cubic PtIrScMg (F-43m) by HSE12s → ⟨vF⟩ 5.087 10⁵ m/s
tetragonal Cu₂ZrSi₂ (I4/mmm) by LDA (remark: doubtful: it includes the strain energy of another functional's geometry) → ΔEf -0.54 eV atom⁻¹
rhombohedral AuSrBaGe (R3m) by PET-MAD-S 1.6 (machine-learned potential) → mean atomic volume 38.5 Å3/atom
tetragonal Sr₃AsClBr₂ (P4/mmm) by PET-MAD-S 1.6 (machine-learned potential) (remark: without LO-TO splitting) → highest-frequency Γ mode without LO–TO splitting 169 1/cm
Zr3CuAu5Al3 (Imm2) by PET-OMat-S (machine-learned potential) (remark: without LO-TO splitting) → highest-frequency Γ mode without LO–TO splitting 234 1/cm
trigonal ZnGeS₂ (P3m1) by rev-vdW-DF2 → lowest ω_opt(Γ) (< 0 if imaginary) 56.09 1/cm
orthorhombic BiAg₃ (Pmmn) by MACE-MPA-0 (machine-learned potential) (remark: without LO-TO splitting) → highest-frequency Γ mode without LO–TO splitting 121 1/cm
hexagonal InZr₄SiN₂ (P-6m2) by PET-OMat-S (machine-learned potential) → mean atomic volume 16.7 Å3/atom